Simulation summary

formula; system; functional; remark; result
amorphous WO3 network; reaction W-O + H2O → W-OH + H-O of one molecule with one W-O bond, single reaction site picked for a low TS: breaking bond 2.06 Å, first shell of attacked W 6 O, first shell of leaving O 2 W, angle at leaving atom 105°; r2SCAN+rVV10; "this method missed its lab check on reaction energies; a learned potential made the glass; other bonds change too; its cells are open ones, with large voids; the search is unsure in glasses with a metal; the molecule falls apart with no barrier; includes a lasting rearrangement of the glass"; "Gibbs free energy of reaction at 25 °C with each gas at 1 bar -0.32 eV; Gibbs free energy of reaction at 400 °C with each gas at 1 bar 0.31 eV; Gibbs free energy of reaction at 900 °C with each gas at 1 bar 1.11 eV"
borophosphosilicate glass with three B and two P to 14 Si (modelled as Si28B6P4O75); reaction P-O + HCl → P-Cl + H-O of one molecule with one P-O bond, at one 1.56 Å bond picked as typical, with the attacked P bonded to 4 O, and the leaving O to 1 P and 1 Si at an angle of 138° to the bond; r2SCAN+rVV10; "this method missed its lab check on reaction energies; the glass is a bond-switching model"; "Gibbs free energy of reaction at 25 °C with each gas at 1 bar 1.13 eV; Gibbs free energy of reaction at 400 °C with each gas at 1 bar 1.70 eV; Gibbs free energy of reaction at 900 °C with each gas at 1 bar 2.43 eV"
non-crystalline SiOCN with 11 atom % H (represented by Si40O40N18C10H14); reaction Si-C + HBr → Si-Br + H-C of one molecule with one Si-C bond, reacting bond Si–C, d = 2.03 Å, one site picked for a low TS, attacked Si: 1 O, 1 N, 2 C neighbours, leaving C: 4 Si neighbours at 99°, 115°, 116° to the bond; r2SCAN+rVV10; "this method missed its lab check on reaction energies; the glass is a bond-switching model"; "Gibbs free energy of reaction at 25 °C with each gas at 1 bar 0.64 eV; Gibbs free energy of reaction at 400 °C with each gas at 1 bar 1.25 eV; Gibbs free energy of reaction at 900 °C with each gas at 1 bar 2.04 eV"
amorphous Si44O66 (SiOₓ, x = 1.5); reaction Si-O + HCl → Si-Cl + H-O of one molecule with one Si-O bond, one site chosen for a low TS energy: bond length 1.66 Å, Si under attack bound to 2 O and 2 Si, departing O bound to 2 Si, ∠Si–O–Si = 145°; r2SCAN+rVV10; "this method missed its lab check on reaction energies; the glass is a bond-switching model"; "Gibbs free energy of reaction at 25 °C with each gas at 1 bar 0.45 eV; Gibbs free energy of reaction at 400 °C with each gas at 1 bar 1.00 eV; Gibbs free energy of reaction at 900 °C with each gas at 1 bar 1.69 eV"
amorphous Hf2Si2O5N2; reaction Si-N + H2 → Si-H + H-N of one molecule with one Si-N bond, at one 1.68 Å bond picked as typical, with the attacked Si bonded to 2 O and 2 N, and the leaving N to 2 Si and 1 Hf at angles of 126° and 134° to the bond; r2SCAN+rVV10; "this method missed its lab check on reaction energies; a learned potential made the glass; the search is unsure in glasses with a metal; the attacked bond doesn't fully break"; "Gibbs free energy of reaction at 25 °C with each gas at 1 bar 1.97 eV; Gibbs free energy of reaction at 400 °C with each gas at 1 bar 2.47 eV; Gibbs free energy of reaction at 900 °C with each gas at 1 bar 3.15 eV"
amorphous SrTiO3 network; reaction Sr-O + HCl → Sr-Cl + H-O of one molecule with one Sr-O bond, bond length 2.44 Å, site chosen for a low product, attacked atom Sr (7 O), leaving atom O (1 Ti, 3 Sr, at 100°, 105° and 111° to the bond); r2SCAN+rVV10; "this method missed its lab check on reaction energies; a learned potential made the glass; other bonds change too; the search is unsure in glasses with a metal; the molecule splits at another bond first; the attacked bond doesn't fully break"; "Gibbs free energy of reaction at 25 °C with each gas at 1 bar -1.51 eV; Gibbs free energy of reaction at 400 °C with each gas at 1 bar -0.93 eV; Gibbs free energy of reaction at 900 °C with each gas at 1 bar -0.20 eV"
amorphous GeSe2 network; reaction Se-Se + HCl → Se-Cl + H-Se of one molecule with one Se-Se bond, chosen typical bond 2.35 Å, attacked Se 1×Se + 1×Ge, leaving Se 1×Se + 1×Ge at 96° to the bond; r2SCAN+rVV10; "this method missed its lab check on reaction energies; a learned potential made the glass; the attacked bond doesn't fully break"; "Gibbs free energy of reaction at 25 °C with each gas at 1 bar 0.90 eV; Gibbs free energy of reaction at 400 °C with each gas at 1 bar 1.43 eV; Gibbs free energy of reaction at 900 °C with each gas at 1 bar 2.11 eV"
amorphous GeSe network; reaction Ge-Se + H2O → Ge-OH + H-Se of one molecule with one Ge-Se bond, one site picked for a low-lying product, d(Ge–Se) = 2.4 Å, ∠Ge–Se–Ge = 94°, attacked Ge bound to 4 Se, leaving Se to 2 Ge; r2SCAN+rVV10; "this method missed its lab check on reaction energies; a learned potential made the glass"; "Gibbs free energy of reaction at 25 °C with each gas at 1 bar 0.31 eV; Gibbs free energy of reaction at 400 °C with each gas at 1 bar 0.89 eV; Gibbs free energy of reaction at 900 °C with each gas at 1 bar 1.61 eV"
amorphous LaAlO3 network; reaction La-O + H2 → La-H + H-O of one molecule with one La-O bond, attack at La in 6-fold O coordination, breaking a typical 2.68 Å bond to O, which has 1 Al and 3 La nearest neighbors and bond angles of 92°, 100° and 141° with that bond; r2SCAN+rVV10; "this method missed its lab check on reaction energies; a learned potential made the glass; other bonds change too; the search is unsure in glasses with a metal; the attacked bond doesn't fully break"; "Gibbs free energy of reaction at 25 °C with each gas at 1 bar 1.94 eV; Gibbs free energy of reaction at 400 °C with each gas at 1 bar 2.44 eV; Gibbs free energy of reaction at 900 °C with each gas at 1 bar 3.11 eV"
hydrogenated a-C containing 36 atom % H (C96H54 supercell); reaction C=C + NH3 → C(NH2)-CH of one molecule with one C=C bond, at a typical 1.32 Å C=C bond, attacked C bonded to 3 C, the other C bonded to 3 C at 116° and 126° to the bond; r2SCAN+rVV10; "this method missed its lab check on reaction energies; the glass is a bond-switching model"; "Gibbs free energy of reaction at 25 °C with each gas at 1 bar 1.96 eV; Gibbs free energy of reaction at 400 °C with each gas at 1 bar 2.66 eV; Gibbs free energy of reaction at 900 °C with each gas at 1 bar 3.56 eV"
a-SiO2 with OH:Si = 1:6 (Si36O75H6 cell); reaction Si-O + CH3OH → Si-OCH3 + H-O of one molecule with one Si-O bond, single reaction site picked for a low TS: breaking bond 1.63 Å, first shell of attacked Si 4 O, first shell of leaving O 2 Si, angle at leaving atom 138°; r2SCAN+rVV10; "this method missed its lab check on reaction energies; the glass is a bond-switching model"; "Gibbs free energy of reaction at 25 °C with each gas at 1 bar 0.17 eV; Gibbs free energy of reaction at 400 °C with each gas at 1 bar 0.82 eV; Gibbs free energy of reaction at 900 °C with each gas at 1 bar 1.63 eV"
amorphous Si4O5N2 network; reaction Si-O + H2 → Si-H + H-O of one molecule with one Si-O bond, for cleavage of one 1.65 Å bond chosen for its low transition- and final-state energies, with attack on Si bound to 2 O and 2 N, the leaving O bridging 2 Si at 91°; r2SCAN+rVV10; "this method missed its lab check on reaction energies; a learned potential made the glass"; "Gibbs free energy of reaction at 25 °C with each gas at 1 bar 0.37 eV; Gibbs free energy of reaction at 400 °C with each gas at 1 bar 0.84 eV; Gibbs free energy of reaction at 900 °C with each gas at 1 bar 1.48 eV"
amorphous Al3O3N network; reaction Al-O + NH3 → Al-NH2 + H-O of one molecule with one Al-O bond, one representative scissile bond of 1.98 Å making angles of 88° and 123° at O, first shells: 3 O and 2 N around the attacked Al, 3 Al around the leaving O; r2SCAN+rVV10; "this method missed its lab check on reaction energies; a learned potential made the glass; other bonds change too; the search is unsure in glasses with a metal"; "Gibbs free energy of reaction at 25 °C with each gas at 1 bar 3.02 eV; Gibbs free energy of reaction at 400 °C with each gas at 1 bar 3.68 eV; Gibbs free energy of reaction at 900 °C with each gas at 1 bar 4.53 eV"
amorphous TiSi2O6 network; reaction Si-O + H2O → Si-OH + H-O of one molecule with one Si-O bond, at one 1.61 Å bond of the attacked SiO4 unit, selected for low transition-state energy, the leaving O bound to 1 Si and 2 Ti at 111° and 138° from the bond; r2SCAN+rVV10; "this method missed its lab check on reaction energies; a learned potential made the glass; other bonds change too; the search is unsure in glasses with a metal; the attacked bond doesn't fully break; counted from a lower form of the glass"; "Gibbs free energy of reaction at 25 °C with each gas at 1 bar 0.09 eV; Gibbs free energy of reaction at 400 °C with each gas at 1 bar 0.73 eV; Gibbs free energy of reaction at 900 °C with each gas at 1 bar 1.54 eV"
non-crystalline SiBCN with 8 atom % H (represented by Si28B24N54C8H10); reaction Si-N + HBr → Si-Br + H-N of one molecule with one Si-N bond, for a single Si–N bond of 1.69 Å chosen as representative, the attacked Si having 3 N and 1 C nearest neighbours and the leaving N having 1 H and 2 Si, at 110° and 123° to the bond; r2SCAN+rVV10; "this method missed its lab check on reaction energies; the glass is a bond-switching model; other bonds change too; this glass's gap and easiest reactions may be those of defects; the molecule splits at another bond first"; "Gibbs free energy of reaction at 25 °C with each gas at 1 bar 4.10 eV; Gibbs free energy of reaction at 400 °C with each gas at 1 bar 4.74 eV; Gibbs free energy of reaction at 900 °C with each gas at 1 bar 5.57 eV"
a-Si:H with 10 at.% H (H12Si108 model); reaction Si-H + HBr → Si-Br + H2 of one molecule with one Si-H bond, scissile Si–H bond of 1.49 Å, picked for low TS energy, attacked Si bound to H at 1.49 Å and Si at 2.37, 2.42, 2.48 Å, leaving H bound to 1 Si; r2SCAN+rVV10; "this method missed its lab check on reaction energies; a learned potential made the glass; some cells of the glass have a lower form"; "ΔG of reaction with the byproduct outgassed at 25 °C, 1 bar per gas -0.84 eV; ΔG of reaction with the byproduct outgassed at 400 °C, 1 bar per gas -0.75 eV; ΔG of reaction with the byproduct outgassed at 900 °C, 1 bar per gas -0.65 eV"
amorphous As2Se3; reaction As-Se + HCl → As-Cl + H-Se of one molecule with one As-Se bond, at one 2.42 Å bond picked as typical, with the attacked As bonded to 3 Se, and the leaving Se to 2 As at an angle of 100° to the bond; r2SCAN+rVV10; "this method missed its lab check on reaction energies; a learned potential made the glass"; "Gibbs free energy of reaction at 25 °C with each gas at 1 bar 0.76 eV; Gibbs free energy of reaction at 400 °C with each gas at 1 bar 1.31 eV; Gibbs free energy of reaction at 900 °C with each gas at 1 bar 2.01 eV"
amorphous La2Si2O7 network; reaction La-O + NH3 → La-NH2 + H-O of one molecule with one La-O bond, attack at La in 7-fold O coordination, breaking a typical 2.68 Å bond to O, which has 1 Si and 3 La nearest neighbors and bond angles of 88°, 102° and 105° with that bond; r2SCAN+rVV10; "this method missed its lab check on reaction energies; a learned potential made the glass; other bonds change too; the search is unsure in glasses with a metal; includes a lasting rearrangement of the glass"; "Gibbs free energy of reaction at 25 °C with each gas at 1 bar 1.83 eV; Gibbs free energy of reaction at 400 °C with each gas at 1 bar 2.48 eV; Gibbs free energy of reaction at 900 °C with each gas at 1 bar 3.31 eV"